* bare monoclinic HfO2(001), surface Hf atom (bonded to 6 O; 0.8 Å below the adsorbate-free surface's top heavy atom) beside intact adsorbed SiH4, coverage 0.95 per nm²: HSE06 ΔSCF on r2SCAN+rVV10 geometries (remark: its lab check passed, but had no case like this; the surface is metastable, as it has a lower form; its calibration, in a metal, may not carry over; at best metastable, as a reacted form is lower; a bond of the surface opens; less sure for a transition metal in a compound) Hf 4f7/2 BE (vs. E_vac of the adsorbate-free surface, one-point calibration to experiment) 22.23 eV
* WC [P-6m2], F migration by the interstitial mechanism, on the way F takes a site of C and pushes that atom out, in the fastest direction, along [001], under 1 bar of F2, as if the solution stayed dilute and no compound formed: r2SCAN+rVV10 + harmonic transition-state theory on rescaled r2SCAN geometries and vibrations (remark: not checked against measurements; a lower path may have been missed) log10 permeability in atoms/(m·s) at 100 °C -61.6, log10 permeability in atoms/(m·s) at 400 °C -26.0, log10 permeability in atoms/(m·s) at 800 °C -9.4